## Zr on the Hf sublattice at the 180° domain boundary on (110) in polar orthorhombic Hf0.5Zr0.5O2 (Pca2_1, No. 29), with the tetragonal pattern reversed and the polar layers in register, cations ordered in planes that alternate along c, charge 0, defect at (0.5, 0.5, 0) of the non-polar parent's cell, one defect per 74 Å² of wall
r2SCAN+rVV10 results
remark: not checked against measurements
defect-to-DW binding energy (positive means attraction): 0.027 eV
absolute energy difference between the two domains: 0.000 eV

## gas-phase dissociation SiMeBr2 → SiBr2 + CH3
r2SCAN-D4//ωB97X-D3(BJ) results
remark: not checked against measurements
0 K bond dissociation energy: 2.12 eV

## HfO2 (polar orthorhombic Pca2₁) doped with Be on 6.25% of the cation sublattice and charge-balanced by vacancies on 3.12% of O sites, stress-free, one quasi-random Hf30Be2O62 cell
r2SCAN+rVV10 results
remark: not checked against measurements
mean optical dielectric constant: 4.57

## ordered Hf0.5Zr0.5O2 [Pc, No. 7], point defect V(Zr), net spin 1 μB at charge -1 and 0 μB at charge -2
DFT-HSE06 results
(-/2-) double acceptor level above the valence band: 1.86 eV
(-/2-) double acceptor level below the conduction band: 3.76 eV

## rhodium silicide (Rh2Si) [Pnma, No. 62], random distribution of Si on the Rh sublattice, 6.2 per 100 lattice sites, or 9% of the Rh sites
r2SCAN on PBEsol geometries results
remark: the perfect host distorts too
approximate Si share of the projected DOS at the Fermi level: 5 %
approximate Rh share of the projected DOS at the Fermi level: 96 %

## a-C:H with a hydrogen content of 36 at.% (simulation cell C96H54), one He atom, at one cell's bottleneck, in a ring of 26 C atoms, centred 1.47 Å from the nearest atom of the undisturbed glass, closest contact He to H 1.81 Å, at the transition state
r2SCAN+rVV10 results
remark: the glass is a bond-switching model
rigid-host harmonic ω_max of the guest: 570 cm^-1
2nd highest harmonic vibrational wavenumber of the guest in the rigid glass: 390 cm^-1

## dissociation of gas-phase SiBr2⁺ into SiBr⁺ and Br
ωB97M-V//ωB97X-D3(BJ) results
remark: not checked against measurements
D(0 K): 1.52 eV

## migration of O along a Σ3 [1-10](111) symmetric tilt grain boundary in fcc-Rh
RPBE results
remark: the same calculation in r2SCAN missed its lab check
segregation energy relative to the most stable site in bulk Rh (negative = favourable): -0.03 eV

## one Mo atom on free-standing graphene with a Stone-Wales defect
HSE06+rVV10 on r2SCAN+rVV10 geometries results
remark: not checked against measurements; assumes that the spin changes freely
trans-sheet penetration energy barrier measured from the as-landed position: 3.18 eV

## clean W(110), bis(cyclopentadienyl)dihydridomolybdenum adsorbed on a full inhibitor layer of bis(dimethylamino)dimethylsilane (bound by SiMe2(NMe2)2 → SiC4H12N* + C2H6N*; 1.3 per nm²), 1.48 nm² cell
r2SCAN+rVV10 results
remark: not checked against measurements
adsorption energy of the intact molecule, negative when bound: -0.69 eV

## indium(III) phosphide (InP) [F-43m, No. 216], in tension along [100], other stresses relaxed
HSE06 on r2SCAN geometries results
remark: the same calculation in r2SCAN missed its lab check
theoretical tensile strength (estimated at the strain of the r2SCAN stress peak): 22.1 GPa

## Cu(100), with half a layer of Cl in fourfold hollows (c(2×2)), reaction BuSH → SBu* + H* (by S-H scission, on the surface's metal atoms; BuSH = butanethiol), 1.01 nm² cell
rev-vdW-DF2//r2SCAN+rVV10 results
remark: not checked against measurements; other bonds change too
reaction energy with the products still adsorbed, referenced to the separated reactants: 0.71 eV

## Si(100)-(2×1), with one H on each dimer atom, reaction Si-H* + SiCl4 → Si-Cl* + SiHCl3, 1.18 nm² cell
optB88-vdW//r2SCAN+rVV10 results
remark: r2SCAN+rVV10 missed its lab check on barriers
activation barrier from the adsorbed state: 1.56 eV
transition-state energy relative to the separated reactants: 1.13 eV

## gas-phase ligand exchange Mo((CH3)3CN)2(N(CH3)2)2 + Si2H6 → MoH((CH3)3CN)2(N(CH3)2) + CH3N(CH3)SiH2SiH3
PBE0-D3(BJ)//ωB97X-D3(BJ) results
remark: not checked against measurements
enthalpy of reaction at 298 K: 19.0 kJ mol⁻¹

## antimony-doped o-Hf0.5Zr0.5O2 (Pbcn), dopant content 12.5% of cation sites, compensating oxygen-vacancy content 3.12% of oxygen sites, stress-free, one quasi-random Hf14Zr14Sb4O62 cell
r2SCAN+rVV10 results
remark: not checked against measurements
ΔE relative to the polar Pca2_1 phase: 62.6 meV per formula unit

## α-cristobalite SiO2(101) surface with 4.9 single silanols/nm², etch step (*O)3Si(NH2) + HF(g) → (*O)3SiF + NH3(g) (HF replacing NH2), 1.63 nm² cell
HSE06-D3(BJ)//r2SCAN+rVV10 with a ωB97M-V cluster correction results
remark: r2SCAN+rVV10 missed its lab check on barriers
activation energy from the adsorbed state: 0.94 eV
transition-state energy relative to the separated reactants: 0.22 eV
backward barrier from the surface-bound products: 1.20 eV

## La-Co-Cd compound La4CoCd [F-43m, No. 216], r2SCAN structure
DFT-r2SCAN results
ρ₀ × λ, isotropic constant electron mean free path: 44.2 ×10⁻¹⁶ Ω m²

## monoclinic As2Se3 [P21/c], interstitial Zn, with the pure elements as reservoirs
r2SCAN+rVV10 with HSE06 band edges results
remark: a lower state may be missing; not checked against measurements
E_form (E_F at midgap): 0.34 eV
lowest-formation-energy charge state at midgap: 2 e

## bond scission of adsorbed CH3NCH that gives CH3N* and CH* on the Si-terminated (10-12) surface of NbSi2
harmonic transition-state theory on rev-vdW-DF2 results
remark: this method missed its lab check on barriers
log10 of the forward rate constant in s⁻¹ at 200 °C: 7.0
log10 of the forward rate constant in s⁻¹ at 300 °C: 8.2
log10 of the forward rate constant in s⁻¹ at 400 °C: 8.9
log10 of the reverse reaction rate per site in s⁻¹ at unit coverages and 300 °C: -1.5

## diamond (carbon), point defect Cr(i), neutral
PBEsol (partly with r2SCAN force constants) + T-matrix and Boltzmann transport results
remark: the same calculation in r2SCAN missed its lab check; rough, as it's largely extrapolated to long waves; from a small supercell, whose images affect the defect strongly; rough, as a distortion around the defect is nearly unstable
lattice part of the thermal conductivity at 300 K with 1 × 10²¹ defects per cm³: 53.4 W m-1 K-1

## clean Mo(110), surface Mo atom (bonded to H and 10 Mo; level with the adsorbate-free surface's top heavy atom; one of 3 alike) beside reacted HCl (split into Cl (on Mo) and H (on Mo)), coverage 0.89 per nm²
r2SCAN on r2SCAN+rVV10 geometries results
remark: other products may be lower
net Bader charge of the molybdenum atom in the ground state: 0.08 e
Bader charge on Mo in the core-hole state, including the charge of the hole: -0.35 e
initial-state Mo 3d5/2 CLS range over like atoms (max − min): 0.08 eV

## a free-standing (110) film of 5 cation layers cut from zinc blende (F-43m) AlN, indexed on a 4.4 × 4.4 × 4.4 Å cell, bare
PBEsol on r2SCAN+rVV10 geometries results
remark: not checked against measurements
surface energy per unit area (mean of both faces): 2.47 J/m^2
E_rel (ref. bulk WZ, P63mc): 873.2 meV per cation
energy of the crystal that it was cut from relative to the bulk wurtzite (P63mc) phase: 44.7 meV per cation
magnitude of the vacuum-level step across the film: 0.00 eV

## clean β-Si3N4(0001) surface, band of the C-H stretch of CH2 bonded to C and N (the highest in wavenumber of 3 such; 2 modes per cell) at the reacting site after the step Hf(NEtMe)4 → Hf(NEtMe)3* + NEtMe*, 1.5 nm² cell
DFT-PBEsol results
remark: not checked against measurements; the product may have lower forms; rough, from few k-points
I_IR per cell (in-plane, x + y): 45 km/mol

## dissociation of adsorbed Al(CH3CH(CH2)CH3)(Cp) into adsorbed Al(Cp) and CH3CH(CH2)CH3 fragments on the Al/Rh-terminated RhAl(110) surface
r2SCAN+rVV10//rev-vdW-DF2 results
remark: the same calculation in rev-vdW-DF2 missed its lab check
activation barrier relative to the adsorbed reactant: 1.17 eV

## attack of H3PO4(aq) that breaks the Si–N bond of Si(NH2)2F-NH2 (a cluster representing silicon nitride), 3 further explicit waters, etchant at 1 mol/L, associative path
ωB97M-V/SMD//B3LYP-D4 results
remark: this method missed its lab check
free energy of the pre-reaction complex with respect to the isolated reactants at 25 °C: 6.4 kJ mol⁻¹
Gibbs free energy change at 25 °C from the separated reactants to transition state 1 (Si-O bond-forming step): 12.0 kJ mol⁻¹
Gibbs energy change from the separated reactants to the first intermediate (adduct) at 25 °C: -35.9 kJ mol⁻¹
Gibbs free energy of the second transition state (H transfer) relative to the separated reactants at 25 °C: -28.2 kJ mol⁻¹
ΔG of the second intermediate vs. separated reactants (adduct, 25 °C): -67.4 kJ mol⁻¹
ΔG(TS3, Si–O formation) vs. separated reactants at 25 °C: -33.0 kJ mol⁻¹

## Si2N2O with an amorphous structure, reaction Si-O + HBr → Si-Br + H-O of one molecule with one Si-O bond, at one 1.6 Å bond picked as typical, with the attacked Si bonded to 3 O and 1 N, and the leaving O to 2 Si at an angle of 145° to the bond, at the transition state
r2SCAN+rVV10 results
remark: a learned potential made the glass; other bonds change too; the attacked bond doesn't fully break
imaginary-mode wavenumber with the rest of the host held rigid: 538 cm^-1
Si–O distance (attacked atom to leaving atom): 1.74 Å
Si···Br separation of the attacked centre and the guest molecule's Br: 3.29 Å
distance between the Br of the molecule and the transferred H: 2.85 Å
d(O_leaving–H_transferred): 0.97 Å

## CH3CH2CH2(a) → CH3CH2CH(a) + H(a) on CoSi(100)-Co/Si
harmonic transition-state theory on r2SCAN+rVV10//rev-vdW-DF2 results
remark: the same calculation in rev-vdW-DF2 missed its lab check on barriers; the slab's lower magnetic state isn't used
log10 of the forward rate constant in s⁻¹ at 200 °C: 7.4
log10 of the forward rate constant in s⁻¹ at 300 °C: 8.5
log10 of the forward rate constant in s⁻¹ at 400 °C: 9.2
log10 of the reverse reaction rate per site in s⁻¹ at unit coverages and 300 °C: 11.2

## gas-phase reaction MoCp(allyl)(CO)2 → Mo(allyl)(CO)2 + Cp
r2SCAN-D4//PBE0-D3(BJ) results
remark: not checked against measurements; a ground state's spin is unsure
BDE_298: 451.2 kJ mol⁻¹

## wurtzite InN [P63mc], interstitial H, charge +1, no free-carrier scattering, 1e20 defects/cm³
r2SCAN + T-matrix and Boltzmann transport results
remark: this method missed its lab check on dopants that give free carriers; the defect's scattering is probably a little low; rough, as an atom is too loosely held to be harmonic
phonon thermal conductivity normal to the c-axis at 300 K: 61.1 W m-1 K-1
lattice thermal conductivity along the c axis at 300 K: 69.1 W m-1 K-1

## clean α-Al2O3(0001) slab, F atom (bonded to Al of the surface; F-surface Al 1.64 Å) of reacted MoF6 (split into F4Mo (on Al and O) and 2 × F (on Al)), coverage 0.73 per nm²
PBEsol ΔSCF on r2SCAN+rVV10 geometries results
remark: its lab check passed, but had no case like this; other products may be lower
F 1s core ionization energy (relative to the vacuum level of the surface with no adsorbate, calibrated using one experimental peak): 689.46 eV

## SiH4 on fluorinated r-TiO2(110) with terminal and bridging F densities of 5.2 and 5.2 nm⁻², coverage 0.87 per nm², intact
ωB97M-V//r2SCAN+rVV10 results
remark: not checked against measurements; depends on the slab's thickness; the surface is metastable, as it has a lower form; at best metastable, as a reacted form is lower in r2SCAN+rVV10
adsorption energy, defined as E(adsorbate/surface) − E(surface) − E(free adsorbate): -0.20 eV

## [Ga(NH3)5(H2O)]3+ cation in aqueous media, octahedral, singlet
B3LYP-D4/C-PCM with no outer waters results
highest vibrational wavenumber in the harmonic approximation: 3808 cm^-1